Simulation summary

Ti5Rh4Ga [P4/mmm] by r2SCAN meta-GGA -> per-atom electron population of the occupied Ga(4p) states 2.5, occupied Ga 4p band centre relative to E$_F$ -3.38 eV
monoclinic Na$_3$Ce$_2$ZrSe$_6$ [C2/m] by r2SCAN+rVV10 -> energy separation to the next valence band of the same spin 0.21 eV